First-principles data

Crystal	System	Functional	Remark	log10 uptake-rate ratio, Ru(0001) over HfO2, at 150 °C (lower bound)	log10 uptake-rate ratio, Ru(0001) over HfO2, at 250 °C (lower bound)	Upper limit of log10 of the uptake rate on Ru(0001) over that on HfO2 at 150 °C	Upper limit of log10 of the uptake rate on Ru(0001) over that on HfO2 at 250 °C
clean (0001) surface of ruthenium in comparison with amorphous HfO2 bearing 6.7 OH per square nanometer	initial uptake of tetrakis(dimethylamido)hafnium after the inhibitor butylphosphonic acid (100 Pa; a layer with a one-molecule gap in each cell wherever it stays), precursor at 10 Pa	transition-state theory on rev-vdW-DF2//r2SCAN+rVV10 (no better than guessing on published processes)	this method missed its lab check on sticking probabilities; first steps on ideal surfaces, not a film's selectivity; one patch of a glass that a learned potential made; the limits are for a further step that takes 1 s or no time; this approach missed its lab check on selectivity; uptake on HfO2 may be too high; uptake on Ru(0001) may be too low	-58.4	-49.2	-13.1	-10.6